| crystal | case | functional | zero-phonon line energy E$_{ZPL}$ for capture of an electron by the defect with charge -1 [eV] | structural relaxation energy after a defect of charge -1 captures an electron [eV] | mean energy of the phonons coupled to electron capture by a center of charge -1 [meV] | Huang–Rhys factor S (lower bound, electron capture, q = -1) | classical energy barrier to non-radiative electron capture by the defect in charge state -1 [eV] | PL peak position for radiative electron capture by the -1 charge state [eV] |
|---|---|---|---|---|---|---|---|---|
| cubic Y$_2$O$_3$ | Li on the Y site (LiY), Wyckoff site 8a, x = 0, y = 0, z = 0 | r²SCAN with HSE06 band edges | 4.04 | 1.18 | 50 | 23.7 | 1.73 | 2.86 |